{"compound": "TaSe2H", "space_group": "R3m", "system": "on the lattice of TaS2H", "method": "LDA", "calculated electronic band gap [eV]": 1.09}
{"compound": "Mn2GeS4", "space_group": "I-42m, #121", "system": "in the Mn2GeSe4 lattice", "method": "LDA", "calculated electronic band gap [eV]": 1.17}